Simulation summary

formula, symmetry, functional, remark, result
TbAgGa2, Pnma, HSE06, 4f levels left out, calculated E_g 0.00 eV
TaWSi, Pnma, r²SCAN, -, shear modulus G 112 GPa; E 292 GPa